DFT results

When zincblende silicon carbide is calculated with PET-MAD-S 1.6 (machine-learned potential), the relative energy E_rel (reference: Cm structure) is -674.3 meV/atom.
When rhombohedral ordered Mg₀.₅Zn₀.₅O (space group R3̄m) is calculated with DFT (LDA) (remark: doubtful: it includes the strain energy of another functional's geometry), the relative energy E_rel (reference: Cm structure) is -13.66 meV/atom.
When hexagonal germanium carbide (space group P6̄m2) is calculated with r2SCAN+rVV10 (remark: doubtful: it includes the strain energy of another functional's geometry), the relative energy E_rel (reference: Cm structure) is 919.5 meV/atom.
We ran PBEsol+SOC on wurtzite Si₀.₅Ge₀.₅ (space group P6₃mc) (remark: doubtful: it includes the strain energy of another functional's geometry) and found that its relative energy E_rel (reference: Cm structure) is 5.82 meV/atom.